Simulation summary

amorphous InGaZnO4 cooled from the melt at 3 K/ps, O atom (neighbours Ga at 1.84 Å (which has 4 O), In at 2.04 Å (4 O), Zn at 2.05 Å (4 O); 2.81 Å from the defect) at an O vacancy (charge +1; the missing O was bonded to 3 In; nearest metals In at 2.1 Å, In at 2.2 Å, In at 2.3 Å, Zn at 2.9 Å and Ga at 3.4 Å) by LAK on r2SCAN geometries (remark: a learned potential made the glass; this form is never the stable one in HSE06) => spin-up minus spin-down s-electron count in the atomic PAW sphere 0.006 electrons, p component of the local spin magnetization in the PAW sphere 0.049 electrons